DFT results

Compound	Symmetry	Case	Theory	Remark	Net spin on all the Hf atoms [electrons]	Net spin on all the O atoms [electrons]
monoclinic HfO2	P21/c	vacancy of Hf next to a vacancy of O, charge -1, spin 1/2, on the O site with 3 Hf at a mean 2.08 Å, about C1 symmetry	PBEsol on HSE06 geometries	this charge is never the stable one	-0.02	1.02